Calculated properties

Compound & Space group & System & Functional & Remark & Hf-177 isotropic HFCC [MHz] & ¹⁷⁷Hf anisotropic hyperfine parameter b (A∥ = a + 2b) [MHz] \\
\hline
monoclinic HfO2 & - & (In(Hf) + Ti(Hf)) complex, charge 0, spin 1/2, about C1 symmetry, nucleus: Hf with 7 O at 2.04 to 2.21 Å, 2.21 Å from the atom with the most spin & HSE06 & hardly checked against measurements for such a metal; a lower, rearranged state exists; the isotropic part lacks core polarization & -15.1 & -0.67 \\
HfZrO4 & Pc & (Al(Zr) + W(Hf)) complex, polar orthorhombic phase, Hf and Zr in alternate (001) planes, charge -1, spin 1, about C1 symmetry, nucleus: Hf with 7 O at 2.05 to 2.25 Å, 3.53 Å from the atom with the most spin & r²SCAN on HSE06 geometries & hardly checked against measurements for such a metal; the isotropic part lacks core polarization & 4.51 & 0.29 \\